Computed values

formula & case & method & remark & result \\
\hline
twin boundary on (21$\bar{3}$2) in hcp Zr & - & RPBE & the same calculation in r2SCAN missed its lab check & specific grain boundary energy 0.639 J m-2 \\
Ir(hfac)(CO)2 adsorbed on Ir(111) & hfac: hexafluoroacetylacetonate & RPBE//rev-vdW-DF2 & the same calculation in rev-vdW-DF2 missed its lab check & binding energy to the surface (negative if bound) -0.07 eV; formation energy relative to Ir(s), CH$_4$(g), H$_2$O(g), HF(g) and H$_2$(g) 15.51 eV \\
amorphous phase of In-Ga-Zn-O with 4:1:1 cation stoichiometry & O atom (bonded to 3 In and 1 Ga; 3.48 Å from the defect) at interstitial H (charge +1; as a hydroxyl; nearest metals Zn at 2.5 Å, In at 2.6 Å, Ga at 2.6 Å, In at 2.7 Å and In at 3.0 Å) & r2SCAN & such values missed their lab check; a learned potential made the glass & C_Q (e²qQ/h) of ¹⁷O -1.55 MHz; electric-field-gradient (EFG) asymmetry η 0.81 \\
Re-decorated bcc Mo Σ3(110) twist GB & most favorable segregation site, 1 solute per 0.84 nm² & r2SCAN & - & shortest Re-Mo distance from the solute 2.69 Å; net atomic charge of the Re solute (Bader) -0.80 e; V$_{Vor}$(Re solute) 15.7 Å³ \\
a Si dangling bond (backed by two C and one N) near the interface of nitrided SiO2 on 4H-SiC(11-20) & 0.7 Å into the 4H-SiC from interface 2 & HSE06 & one site in one model & total spin magnetic moment (q = +1) 0.00 μB; closest-neighbor bond length of the Si atom, to N, charge state +1 1.703 Å; partial charge of the silicon atom from intrinsic atomic orbitals, charge state +1 1.29 e \\
aqueous [Ni(C3H4N2)(H2O)5]²⁺ & octahedral, triplet, ligand bound by 1 ring N, protonated at ring N; ligand, in any protonation state: imidazole & B3LYP-D4/C-PCM with no outer waters & - & r(O–H) for the most positive H 0.971 Å; ZPE 516.9 kJ mol⁻¹; nickel coordination number (CN) 6 \\
gas-phase silylation Ru(CH3)Cp(CO)2 + Si2H6 → Ru(SiH3)Cp(CO)2 + SiH3CH3 & - & ωB97M-V//ωB97X-D3(BJ) & - & Eckart tunnelling factor κ at 100 °C for the highest TS 1; Eckart tunnelling factor κ at 200 °C for the highest TS 1; Eckart tunnelling factor κ at 300 °C for the highest TS 1; Eckart tunnelling factor κ at 400 °C for the highest TS 1 \\
amorphous In-Ga-Zn oxide (In:Ga:Zn = 2:1:1) & 11 O atoms (those within 4 Å of the defect) at an O vacancy holding one H (charge +1; as H on metal; the missing O was bonded to 1 In and 2 Ga; nearest metals Ga at 1.8 Å, In at 2.0 Å, Ga at 2.7 Å, Zn at 3.2 Å and In at 3.3 Å) & r2SCAN & not checked against measurements; a learned potential made the glass; without the cell's charged background, about 0.2 eV higher per unit of positive charge & average defect-induced change in the initial-state O 1s binding energy of the same atoms 0.02 eV \\
amorphous ternary oxide containing indium and zinc in a mole ratio of 1 to 5 & Zn atom (bonded to 4 O; 3.07 Å from the defect) at an O vacancy holding two H (charge 0; as two H on metals; the missing O was bonded to 1 In and 3 Zn; nearest metals Zn at 2.0 Å, Zn at 2.1 Å, In at 2.4 Å, Zn at 2.6 Å and Zn at 2.6 Å) & r2SCAN & such values missed their lab check; a learned potential made the glass & ⁶⁷Zn C_Q 20.3 MHz; electric-field-gradient (EFG) asymmetry η 0.40 \\
pair of neutral He and Pd atoms in vacuum & lowest state identified, spin-unrestricted SCF & scalar-relativistic r2SCAN & - & S² expectation value at an internuclear distance of 1.3 Å 0.00; S² expectation value at an internuclear distance of 1.4 Å 0.00; S² expectation value at an internuclear distance of 1.5 Å 0.00; S² expectation value at an internuclear distance of 1.6 Å 0.00; S² expectation value at an internuclear distance of 1.8 Å 0.00; S² expectation value at an internuclear distance of 2 Å 0.00 \\
hydroxylated (001) surface of monoclinic HfO$_2$ with 7.6 bridging OH groups per nm² & surface Hf atom (bonded to 6 O, and to N of the adsorbate; 0.9 Å below the adsorbate-free surface's top heavy atom) beside the adsorbed product of the step O-H* + O-Hf(NEtMe)3* → (O)2Hf(NEtMe)2* + HNEtMe (earlier: Hf(NEtMe)4 binds at O-H and loses NEtMe as HNEtMe), 0.95 nm⁻² coverage & r2SCAN ΔSCF on r2SCAN+rVV10 geometries & its lab check passed, but had no case like this; the product may have lower forms; less sure for a transition metal in a compound & Hf 4f7/2 core-level shift with respect to the substrate line -0.06 eV; initial-state term of ΔE$_B$(Hf 4f7/2) relative to the substrate line -0.13 eV; Hf 4f7/2 core-level shift from the substrate line (final-state part only) 0.07 eV \\
(111) face of TiN with a full O adlayer, one-third H-capped, occupying the positions of the missing next N layer & surface Ti atom (bonded to 3 O, and to O of the adsorbate; 0.6 Å above the adsorbate-free surface's top heavy atom) beside reacted O3 (split into O (on Ti) and O2 (on Ti)), 1.08 nm⁻² coverage & RPBE ΔSCF on r2SCAN+rVV10 geometries & its lab check passed, but had no case like this; an idealized termination; other products may be lower & Ti 2p3/2 core-level shift with respect to the substrate line 1.26 eV \\